- Ge(110), with one H on each top Ge atom, etch step (*Ge)(*GeH)GeF2 + HCl(g) → (*GeH)GeClF2 + *GeH (HCl breaking the Ge-Ge back bond; once the site has reacted with 1 HF), 1.36 nm² cell: r2SCAN+rVV10 Ge-Cl distance at the transition state (a bond that the reaction forms) 2.55 Å, Ge-H distance at the transition state (a bond that the reaction forms) 2.14 Å, scissile Cl–H bond length in the transition structure 1.39 Å, scissile Ge–Ge bond length in the transition-state geometry 3.31 Å, lower bound for the imaginary wavenumber at the transition state 223 cm⁻¹